{"formula": "wurtzite AlN", "sg": "P63mc", "case": "technetium incorporated on the aluminum sublattice, charge +2, spin 1, about C3v symmetry, nucleus: N with 4 Al at 1.87 to 1.90 Å, 3.7 Å from the atom with the most spin, mean of 6 alike", "xc": "HSE06", "smallest-magnitude principal value of the ¹⁴N hyperfine tensor [MHz]": 0.22, "¹⁴N A-tensor eigenvalue of intermediate magnitude [MHz]": 0.32, "A(¹⁴N) principal value (largest in magnitude) [MHz]": 0.68, "core polarisation term of the ¹⁴N isotropic HFCC [MHz]": -0.08}